r²SCAN on HSE06 geometries gives a fluorine–magnesium defect pair (F_O–Mg_Ti) in antiferrodistortive strontium titanium oxide (charge 0, spin 1/2, on the O site with 4 Sr and 2 Ti at a mean 2.49 Å, about C1 symmetry, nucleus: Ti with 6 O at 1.85 to 2.09 Å, 2.02 Å from the atom with the most spin) (remark: this charge is never the stable one; some of the distortion may be the host's own) an e²qQ/h of ⁴⁷Ti of 17.1 MHz and a spin density integrated over the atom's Voronoi cell of -0.030 electrons. hybrid DFT (HSE06) gives a technetium-for-titanium substitution in rutile (titania) (charge -1, spin 1, about D2h symmetry, nucleus: Ti with 6 O at 1.93 to 1.99 Å, 3.58 Å from the atom with the most spin, mean of 4 alike) (remark: not checked against measurements) an e²qQ/h of ⁴⁷Ti of -20.8 MHz and a nuclear quadrupole coupling asymmetry η of 0.57.